First-principles data

Crystal, Space group, System, Theory, Remark, Result, measured
Pt3Zr5(10-10) slab, "P63/mcm, no. 193", -, r²SCAN, -, surface energy σ 1.8 J/m^2, -
NaLaC2O6, "Pmc21, no. 26", -, DD-RSH-CAM, -, calculated electronic band gap from the dielectric-dependent range-separated hybrid DD-RSH-CAM 9.25 eV, -
Cd4Te3Se, "P-43m, no. 215", -, HSE06+D3, -, magnetic moment per atom 0.0 μB per atom, -
NiSO4, "Cmcm, no. 63", -, r²SCAN, -, modulus of elasticity in shear 59 GPa; E 148 GPa, -
Ba3Cr2O8, R-3m, -, r2SCAN+rVV10, -, bulk elastic modulus 84 GPa, -
FeCr4Sn3(PO4)8, Cm, -, r2SCAN+U, the magnetic order is undecided, maximum on-site magnetic moment 3.40 Bohr magnetons; spontaneous magnetization 0.21 T; Fermi-level spin polarization magnitude 100 %; E(lowest non-FM order) − E(FM) -4 meV per magnetic atom, -
Sn2Zn2SbP3, "C2, no. 5", -, r²SCAN, -, optical dielectric constant calculated with r2SCAN 12.45, -
SrGa2O(BO3)2, Cm, -, r²SCAN, -, formation energy from the elements -2.5 eV/atom, -
ZrHfO4, "P21/c, no. 14", -, G0W0 from r2SCAN, -, calculated Eg^G₀W₀ 5.92 eV, -
VIr7N16, "P1, no. 1", -, r2SCANh, -, calculated band gap Eg 0.0 eV, -
Al32Ge15CS16, "P-4, no. 81", -, r2SCANh, -, formation energy from the elements -0.5 eV/atom, -
ZnMgSi2Sb4, "I-4, no. 82", neutral Si vacancy defect, r²SCAN, -, vacancy-induced change in total magnetic moment 0.00 Bohr magnetons, -
L12 TiAl3, Pm-3m, compare: structure, DFT-LDA, -, calculated Eg (LDA) 0.00 eV, "TiAl3 (phase not stated): band gap = 0 eV (metallic, no gap)"
V4Sr7Te12O41, "P-1, no. 2", -, HSE, -, calculated direct gap Eg^dir 3.99 eV, -
Ca3SbBO3, P63/mmc, interstitial Ag, "r2SCAN, against HSE06's band edges", -, "depth of the donor charge transition level from the CBM 0.86 eV; acceptor level above the VBM 2.23 eV; ionization energy of the deepest defect level, measured from the nearer band edge 0.86 eV", -
AlTi6Si, "P-6m2, no. 187", -, r²SCAN, -, crystal density 4.44 g/cc; formation energy with respect to competing phases 34 meV per atom; atomization energy per atom 4.93 eV/atom; total DOS at the Fermi energy 0.61 per eV per atom, -
PdSm4O7(1 -2 0) slab, "P-1, no. 2", -, r²SCAN, -, surface energy σ 1.1 J/m^2, -
Cd2MgS3, "Cmc21, no. 36", -, r2SCAN+rVV10, -, crystal density 3.96 g/cc; formation energy with respect to competing phases 17 meV per atom; atomization energy per atom 3.36 eV/atom, -
AgBi5S8, F-43m, -, r2SCAN+rVV10, -, mean atomic volume 28 Å^3/atom, -
AgRhY4, "F-43m, no. 216", -, r²SCAN, -, crystal density 6.12 g/cc; formation energy with respect to competing phases 3 meV per atom; atomization energy per atom 4.58 eV/atom; total DOS at the Fermi energy 0.85 per eV per atom, -
OsTi5Mg4O16, "P1, no. 1", -, r²SCAN, -, modulus of elasticity in shear 64 GPa; E 167 GPa, -
AlMn8La18Sb36, "C2, no. 5", -, r²SCAN, -, mean atomic volume 30 Å^3/atom, -
wurtzite ZnO, "P63mc, no. 186", Cu substitutional on Zn, the study of a defect in DD-RSH-CAM (with r2SCAN's lattice and size correction), -, "EC − ED (DD-RSH-CAM) 3.19 eV; distance of the deepest charge transition level from the closer band edge, calculated with DD-RSH-CAM 0.73 eV", -
InZr3N2, P63/mmc, (0001) surface, PET-MAD, -, machine learning force field (MLFF) energy of nondissociative NH3 adsorption at MLFF-relaxed geometries -0.90 eV, -